Within r2SCAN ΔSCF on r2SCAN+rVV10 geometries, a surface Hf atom (bonded to 4 O, 2 F and H; 1.1 Å below the adsorbate-free surface's top heavy atom) beside intact adsorbed SiH4 on fluorinated (001)-oriented m-HfO$_2$ slab with 7.6 bridge-bonded F atoms per nm² (coverage 0.95 per nm²) (remark: its lab check passed, but had no case like this; one of several forms of this termination; the surface is metastable, as it has a lower form; less sure for a transition metal in a compound) is found to have a core-level Hf 4f7/2 binding-energy shift (relative to the substrate's own line) of 0.14 eV, an initial-state part of the Hf 4f7/2 shift (relative to the substrate's own line) of -0.13 eV and a final-state (screening) part of the Hf 4f7/2 shift (relative to the substrate's own line) of 0.27 eV.